Simulation summary

Calculations on Te on the Sb site (next to 4 In) in In₅AlP₃Sb₃ (space group Cm, No. 8) (substitution level 1/9) with r2SCAN+D3(BJ) yield a calculated largest energy gap near the Fermi level of 0.462 eV and a calculated energy of the lowest unoccupied state relative to the highest occupied state of 0.000 eV. With DD-RSH-CAM, we obtain for a neutral S vacancy (site 2 of 2) in Zn₃SSeTe (space group Pm, No. 6) (24-atom supercell) a calculated largest energy gap near the Fermi level of 1.812 eV and a calculated energy of the lowest unoccupied state relative to the highest occupied state of 1.812 eV. With BEEF-vdW, we obtain for Ga₂B₅N₆As (space group Cm, No. 8) a calculated largest energy gap near the Fermi level of 0.400 eV and a calculated energy of the lowest unoccupied state relative to the highest occupied state of 0.400 eV. With r²SCAN, we obtain for a neutral O vacancy (site 4 of 8) in ordered Mg₀.₃₇₅Zn₀.₆₂₅O (space group Pm, No. 6) (32-atom supercell) a calculated largest energy gap near the Fermi level of 2.042 eV and a calculated energy of the lowest unoccupied state relative to the highest occupied state of 2.042 eV. With r²SCAN, we obtain for ordered Sn₀.₂₅Ge₀.₇₅O₂ (space group C2, No. 5) a calculated largest energy gap near the Fermi level of 3.431 eV and a calculated energy of the lowest unoccupied state relative to the highest occupied state of 3.431 eV. Calculations on P on the Te site (4-fold site) in CsGdZnTe₃ (space group Cmcm, No. 63) (substitution level 1/18) with PBE0 yield a calculated largest energy gap near the Fermi level of 1.682 eV, a net spin magnetization integrated over the cell of 41 μ_B and a largest atomic spin magnetic moment of 6.878 μ_B. As measured, undoped CsGdZnTe3 (orthorhombic, Cmcm) has a band gap of 2.12 eV (approximate). With HSE06, we obtain for ordered In₀.₃₇₅Ga₀.₆₂₅P₀.₂₅As₀.₇₅ (space group P1, No. 1) a calculated largest energy gap near the Fermi level of 0.847 eV and a calculated energy of the lowest unoccupied state relative to the highest occupied state of 0.847 eV. With HSE06, we obtain for neutral Te on the Se site in ordered ZnSe₀.₄Te₀.₆ (space group Imm2, No. 44) (30-atom supercell) a calculated largest energy gap near the Fermi level of 1.991 eV and a calculated energy of the lowest unoccupied state relative to the highest occupied state of 1.991 eV.